gaseous InMeCl, name: chloro(methyl)indium / CCSD(T)//ωB97X-D3(BJ) (remark: not checked against measurements) / vertical ionization potential 7.94 eV / first adiabatic ionization energy 6.96 eV / EA (vertical) 1.73 eV / AEA 2.17 eV / first VDE of the corresponding monoanion 2.42 eV
gaseous Sb(OEt)2, name: diethoxoantimony / B2GP-PLYP-D3(BJ)//ωB97X-D3(BJ) (remark: not checked against measurements) / vertical ionization potential 7.29 eV / first adiabatic ionization energy 6.71 eV / EA (vertical) 0.80 eV / AEA 1.18 eV / first VDE of the corresponding monoanion 1.30 eV
gaseous MoI5, name: molybdenum pentaiodide / ωB97M-V//ωB97X-D3(BJ) (remark: not checked against measurements) / vertical ionization potential 8.32 eV
gaseous CoO2, name: cobalt dioxide / CCSD(T)//ωB97X-D3(BJ) (remark: not checked against measurements; a ground state's spin is unsure) / vertical ionization potential 10.60 eV / EA (vertical) 3.30 eV / AEA 3.44 eV
gaseous InClI, name: chloroiodoindium / CCSD(T)//ωB97X-D3(BJ) (remark: not checked against measurements) / vertical ionization potential 8.48 eV / first adiabatic ionization energy 7.71 eV / AEA 3.33 eV
gaseous NiPr2, name: diisopropylaminyl radical / CCSD(T)//ωB97X-D3(BJ) (remark: not checked against measurements; spin-contaminated) / vertical ionization potential 8.81 eV
gaseous CoH(CO), name: carbonylhydridocobalt / CCSD(T)//ωB97X-D3(BJ) (remark: not checked against measurements) / vertical ionization potential 8.72 eV / EA (vertical) 0.99 eV / AEA 1.34 eV / first VDE of the corresponding monoanion 1.46 eV
gaseous SnBrI2, name: bromodiiodotin / CCSD(T)//ωB97X-D3(BJ) (remark: not checked against measurements) / vertical ionization potential 8.38 eV / first adiabatic ionization energy 7.81 eV / AEA 3.96 eV
gaseous Sn(acac)2, name: bis(acetylacetonato)tin / r2SCAN-D4//ωB97X-D3(BJ) (remark: not checked against measurements) / vertical ionization potential 7.97 eV / first adiabatic ionization energy 7.27 eV / AEA 0.48 eV / first VDE of the corresponding monoanion 1.04 eV
gaseous MoSCl, name: chlorosulfidomolybdenum / PBE0-D3(BJ)//ωB97X-D3(BJ) (remark: not checked against measurements) / vertical ionization potential 8.60 eV / first adiabatic ionization energy 8.28 eV / EA (vertical) 1.78 eV / AEA 2.01 eV / first VDE of the corresponding monoanion 2.17 eV
gaseous OBr2, name: oxygen dibromide / CCSD(T)//ωB97X-D3(BJ) (remark: not checked against measurements) / vertical ionization potential 10.22 eV / EA (vertical) 1.43 eV / AEA 2.38 eV / first VDE of the corresponding monoanion 3.45 eV
gaseous IrF2, name: iridium difluoride / ωB97M-V//ωB97X-D3(BJ) (remark: not checked against measurements) / vertical ionization potential 10.76 eV / first adiabatic ionization energy 10.70 eV / AEA 2.50 eV
gaseous Pt(OH)2, name: dihydroxoplatinum / r2SCAN-D4//ωB97X-D3(BJ) (remark: not checked against measurements; a ground state's spin is unsure) / vertical ionization potential 9.49 eV / first adiabatic ionization energy 9.42 eV / EA (vertical) 2.05 eV / AEA 2.32 eV
gaseous LuF3, name: lutetium trifluoride / B2GP-PLYP-D3(BJ)//ωB97X-D3(BJ) (remark: not checked against measurements) / vertical ionization potential 13.67 eV / first adiabatic ionization energy 12.70 eV / EA (vertical) 0.95 eV / AEA 1.22 eV / first VDE of the corresponding monoanion 1.41 eV
gaseous Ir(O2CH)2, name: bis(formato)iridium / r2SCAN-D4//ωB97X-D3(BJ) (remark: not checked against measurements) / vertical ionization potential 8.56 eV / first adiabatic ionization energy 8.48 eV / EA (vertical) 1.34 eV
gaseous HfCp2(OMe)2, name: bis(cyclopentadienyl)dimethoxohafnium / ωB97M-V//ωB97X-D3(BJ) (remark: not checked against measurements) / vertical ionization potential 8.20 eV / first adiabatic ionization energy 7.63 eV